Computed values

r²SCAN+rVV10 predicts that Sc2SeTe2 (space group Pbcn) has an E_f of -1.54 eV/atom.

Experimentally, FeO (Fm-3m) has a formation enthalpy of -272 kJ/mol. r²SCAN+U predicts that FeO (space group P42/mmc) has an E_f of -1.37 eV/atom.